## Ti2InN (P63/mmc), -2.4% uniaxial strain along [1-100]
v2-sregTM results
density of states within about 0.2 eV of the Fermi energy: 0.498 states/eV per atom

## Ca4SnGeTe6 (C2/m, no. 12)
SCAN+rVV10 results
remark: doubtful: it includes the strain energy of another functional's geometry
E_f: -1.23 eV/atom

## PdF2 (Fm-3m)
r²SCAN results
E_f: -1.01 eV/atom
measured: PdF2 (phase not stated): formation enthalpy -112 kcal/mol (298 K)

## RuO4 (C2/c), -2% biaxial strain in the (100) plane
r2SCAN+D3(BJ) results
me*: 2.29 m_e

## palladium indium fluoride PdInF6 (P-1, no. 2)
SevenNet-0 (machine-learned potential) results
shear modulus (VRH average): 14.32 GPa
E_VRH: 35.72 GPa
Poisson's ratio (Voigt–Reuss–Hill average): 0.247
vL (polycrystal): 2.978 km s⁻¹
polycrystalline transverse sound velocity: 1.726 km s⁻¹
Debye temperature ΘD from the average sound velocity: 234.0 K

## vanadium indium germanide V2InGe (P4/mmm, no. 123)
r²SCAN results
average volume per atom: 16.0 Å³/atom

## Co2Ag2Cu3 intermetallic (R3m, no. 160), at a pressure of 6 GPa
GGA-PBEsol results
volume strain εV: -3.420 %

## Cd3HgSeS3 (P1, no. 1)
GGA-PBEsol results
average volume per atom: 25.8 Å³/atom

## Co2Pt7 intermetallic (P-31m, no. 162)
rMS-RPBEl results
magnetic moment: 0.64 μB/atom

## BaMgPF (P4/nmm, no. 129)
DFT-LDA results
bulk modulus B0: 60 GPa

## Rb6H4ClF (C2/m, no. 12), using the K6H4ClF cell parameters
optB88-vdW results
remark: doubtful
hole effective mass (harmonic mean over directions): 1.605 m_e

## PbHfSiO5 (C2/c, no. 15)
r²SCAN results
shortest O nearest-neighbour distance: 1.637 angstrom
maximum first-shell O–neighbour separation r_max: 1.996 angstrom